First-principles data

| Crystal | Space group | System | Functional | Remark | Result |
|---|---|---|---|---|---|
| alpha-Ti | P63/mmc | +6.75% shear strain between [0001] and [11-20] | PBEsol | - | mean Fermi speed 2.627 10⁵ m/s; elastic strain energy 10.00 meV/atom; shear stress component 2.694 GPa |
| PdBiSn | R3m | - | PBEsol | doubtful | mean Fermi speed 8.110 10⁵ m/s |
| Nb2MoRu | P4/mmm | on the lattice of Nb2MoCo | r2SCAN | doubtful | mean Fermi speed 3.878 10⁵ m/s |
| SnZn₃ | Pm-3m | - | PBEsol | doubtful | mean Fermi speed 13.16 10⁵ m/s |
| CeAl | Cmcm | - | PBEsol | - | mean Fermi speed 1.770 10⁵ m/s |
| PtMnO₂ | R-3m | on the lattice of PtCoO2 | r2SCAN | doubtful | mean Fermi speed 3.116 10⁵ m/s; spin polarization P close to the Fermi level 49.19 % |
| BaPdAs | P-6m2 | - | LAK | - | mean Fermi speed 5.057 10⁵ m/s |
| Ir₂PtNi | I-4m2 | - | vdW-DF2 | - | mean Fermi speed 3.371 10⁵ m/s |
| InAlNSb | P3m1 | - | r2SCAN+D3(BJ) | doubtful | mean Fermi speed 4.495 10⁵ m/s |
| Rh2CuAl | P2/m | on the lattice of Ni2CuAl | LDA | doubtful | mean Fermi speed 4.836 10⁵ m/s |
| AuCu3-type uranium trialuminide | - | +2.25% uniaxial strain along [001] | TM | not the ground state; doubtful | mean Fermi speed 2.547 10⁵ m/s |
| phosphorus | I4/mmm | - | HSE06+D3(BJ) | doubtful | mean Fermi speed 14.91 10⁵ m/s |